formula, space group, case, method, remark, result
C/Ti5Si3(0001) adlayer system with atomic C on the mixed Si/Ti termination, -, slab area 1.44 × 10⁻¹⁴ cm² per cell, optB88-vdW//rev-vdW-DF2, "not checked against measurements; the surface itself rearranges; a forced packing, past saturation; its magnetic state may differ from rev-vdW-DF2's", "ΔEf per adsorbate at 16.0 nm^-2 vs. CH4(g) and H2(g), mean 1.40 eV"
tantalum (Ta), Im-3m, La on a lattice site, DFT-r2SCAN, -, "ΔV_rel, 216-site supercell 8.4 Å³; nearest defect atom–Ta distance 2.95 Å; Q_Bader(La), defect atom 0.15 e"
gaseous NiF2⁻, -, "doublet, anion of: nickel difluoride", ωB97X-D3(BJ), -, energy of zero-point vibrations 0.087 eV
Cl/Si(001)-(2×1), -, "reaction GeH4(g) + Cl* → GeH3* + HCl(g) (exchange with a surface group; the two bonds swap partners) at a surface Si atom, slab model with a 2.36 nm² lateral cell", r2SCAN+rVV10, not checked against measurements, "E_ads of the unreacted molecule (negative = bound) -0.13 eV; E_rxn (separated products vs. separated reactants) 0.47 eV; energy of the adsorbed products relative to the separated reactants, before desorption 0.60 eV"
gas-phase CCl2I2 fragmenting into CClI2 and atomic chlorine, -, -, CCSD(T)//ωB97X-D3(BJ), not checked against measurements, "bond strength (BDE, 0 K) 2.81 eV"
gas-phase reaction HfCl3(NiPr2) → HfHCl3 + iPrN=CMe2, -, -, ωB97M-V//PBE0-D3(BJ), not checked against measurements, "enthalpy change of the reaction at 298 K 210.3 kJ/mol; reaction Gibbs energy, ΔrG, at T = 298 K and p = 1 bar 152 kJ/mol; reaction Gibbs energy, ΔrG, at T = 500 K and p = 1 bar 110 kJ/mol; reaction Gibbs energy, ΔrG, at T = 700 K and p = 1 bar 69 kJ/mol"
bcc Mo(110) / 3 atomic planes of N-terminated rock-salt TiN(111) / bcc W(110) junction, -, "bottom-up layer order, 10:9:10 surface-cell ratio, up to 1.1% applied strain, close-packed rows parallel", LAK + Landauer transport, the same calculation in r2SCAN missed its lab check on sharp joins of pure metals; an idealized interface, "resistance–area product (RA) 2.64 fΩ m²; ⟨R⟩ for electrons impinging from the bottom Mo lead 76.1 %; electron reflection coefficient R (mean), top W side incidence 63.2 %; Landauer conductance per unit cross-sectional area 0.2635 ×10¹⁵ S/m²"
fluorinated w-ZnO(10-10) (11.9 F/nm²), -, "reaction Zn* + F* + HNMe2(g) → Zn(NMe2)* + HF(g) at a top Zn atom (originally bonded to 4 F and 1 O), periodic surface cell, 1.34 nm² in area", rev-vdW-DF2//r2SCAN+rVV10, "not checked against measurements; the surface is metastable, as it has a lower form", ligand-uptake reaction energy -0.01 eV
monoclinic hafnium oxide, P21/c, "Te substitutional on O, O site surrounded by 4 Hf atoms averaging 2.20 Å away, m_tot(q = +4) = 0 μB, m_tot(q = +3) = 1 μB", DD-r2SCAN + one-dimensional multiphonon theory with HSE06 coupling, "it has rearranged away from the named sites; one charge is never the lowest (negative U); an unsure charge correction; from an extrapolated curve; other routes probably dominate; such values missed their lab check badly, and real capture can be far faster", "electron-capture cross section of the +4 charge state at 300 K, direct multiphonon process 5.4e-21 cm²"
gas-phase reaction Co(dmap)2 → Co(dmap) + dmap, -, dmap: 1-dimethylamino-2-propoxo, a collision-limit estimate on ωB97M-V//PBE0-D3(BJ), not checked against measurements, log10 of the upper-bound first-order rate constant (s⁻¹) in the high-pressure limit at 200 °C -30.0; log10 of the upper-bound first-order rate constant (s⁻¹) in the high-pressure limit at 300 °C -20.8; log10 of the upper-bound first-order rate constant (s⁻¹) in the high-pressure limit at 400 °C -14.4
reaction Cu(hfac)(vtms)* → Cu(vtms)* + hfac* on Al-terminated θ-CuAl2(001) precovered with 15.9 Al per nm², -, "1.83 nm² cell, hfac: hexafluoroacetylacetonate, vtms: vinyltrimethylsilane, SiC5H12", r2SCAN+rVV10//rev-vdW-DF2, the same calculation in rev-vdW-DF2 missed its lab check on clean surfaces' barriers; the surface itself rearranges; a bond is so stretched that an adsorbate may be little more than its pieces; an adsorbed state may be short-lived; it may split as it lands; the saddle has no imaginary mode on a rigid slab, energy barrier for the surface reaction from the adsorbed initial state 0.02 eV
polar orthorhombic HfO2 (space group Pca2_1) with 6.25% of the cations replaced by Sc and 3.12% of the anions replaced by F, -, "0 GPa, one Hf30Sc2O62F2 quasirandom supercell, lowest of the unconstrained ferroelectric switching paths found, 32 formula units", HSE06 on r2SCAN+rVV10 geometries, not checked against measurements, ferroelectric switching barrier 61.4 meV per formula unit
the reaction SiHCl3* → SiCl3* + H* on Rh(211), -, -, optB88-vdW//rev-vdW-DF2, not checked against measurements, ΔrE for separately adsorbed species -1.61 eV
Ta(NH)Br3* on the N-terminated ε-TaN(10-11) surface, -, -, r2SCAN+rVV10//rev-vdW-DF2, "the same calculation in rev-vdW-DF2 missed its lab check; some starts fell apart, so it may be short-lived", "ΔE_form (ref. Ta(s), HBr(g), NH3(g), H2(g)) -7.82 eV"
a-In-Zn-O (cation ratio In:Zn = 5:1), -, metal with a share of the trapped electrons at interstitial H (charge -1; with two electrons trapped on metals), HSE06 ΔSCF on r2SCAN geometries, "not checked against measurements; a learned potential made the glass; without the cell's charged background, about 0.2 eV higher per unit of positive charge; most sites may ionize in a larger cell; most sites include a lasting rearrangement of the glass; most sites are probably less stable than at charge +1", "In 3d core-level shift (CLS) averaged over 13 In sites and referenced to the mean In binding energy in the defect-free film -0.45 eV; In 3d XPS binding-energy shift from the element's average in the defect-free film (lowest of 13 sites occupied by In) -0.80 eV; maximum ΔEB(In 3d) over 13 In-occupied sites, referenced to the mean for In in the defect-free film -0.12 eV; In 3d ⟨ΔEb⟩ over the 4 sites with bonds to 3 O (zero at the mean In binding energy of the film without defects) -0.38 eV; In 3d ⟨ΔEb⟩ over the 3 sites with bonds to 4 O (zero at the mean In binding energy of the film without defects) -0.58 eV; In 3d ⟨ΔEb⟩ over the 6 sites with bonds to 5 O (zero at the mean In binding energy of the film without defects) -0.43 eV"
F-43m 3C-SiC with Al impurities filling 3.12% of the C sites (N_Al = 1.5×10²¹ cm⁻³), -, "neutral dopants in a periodic supercell, undoped r2SCAN lattice parameters, without SOC", HSE06 on r2SCAN geometries, not checked against measurements; the valence band edge is ill-defined, calculated mean energy of the second-lowest minority-spin impurity band in the gap (above the valence band edge) 1.62 eV; calculated bottom of the second-lowest minority-spin impurity band in the gap (above the valence band edge) 1.47 eV; calculated top of the second-lowest minority-spin impurity band in the gap (above the valence band edge) 1.76 eV; filling of the second-lowest minority-spin impurity band in the gap 50 %; share on Al of the second-lowest minority-spin impurity band in the gap 20 %; projected weight on the aluminum dopant's neighbours of the second-lowest minority-spin impurity band in the band gap 31 %